monoclinic Ge₂PdSr₂ (C2/m, no. 12) by SevenNet-l3i5 (machine-learned potential) (remark: without LO-TO splitting) -> highest optical phonon frequency at Γ 222 cm^-1